First-principles data

Crystal & Space group & Theory & Remark & Mean electron mass [electron masses] \\
\hline
CdZn₄Te₄S & I4̄, no. 82 & r2SCAN & - & 0.12 \\
MgCd₂ZnS₃O & Pm, no. 6 & PBEsol & - & 0.14 \\
MgY₂SiO₆ & I4/m, no. 87 & HSE06 & - & 0.63 \\
Al3AsSb2 & P3m1 & LDA & - & 0.11 \\
SrCaSe₄ & P2/c, no. 13 & LDA & doubtful: this method may have relaxed the cell to another structure than the given one & 0.33 \\
Na₂AlGaS₄ & I4̄, no. 82 & LDA & - & 0.28 \\
Mg₂SnGeN₄ & Pc, no. 7 & r2SCAN & - & 0.22 \\
Ga₂AlBN₄ & R3m, no. 160 & r2SCAN & - & 0.27 \\
KLuTe₂ & R3̄m, no. 166 & r2SCAN & - & 0.46 \\
InAl₄P₃Sb₂ & R3m, no. 160 & PBEsol & doubtful & 0.37 \\
KLiTe & P6̄m2, no. 187 & WC & - & 0.25 \\
CaGaAsO & P6₃mc, no. 186 & r2SCAN & - & 0.29 \\
C3BrN & P21/m & r²SCAN+rVV10+SOC & - & 0.97 \\
SrZrAs₂O₈ & C2/m, no. 12 & r²SCAN+D3(BJ)-ATM & doubtful & 1.00 \\
KLi2Bi & Pmmn & TASK & - & 0.24 \\
Sn₃ZnO₄ & Amm2, no. 38 & MS0 & - & 0.36 \\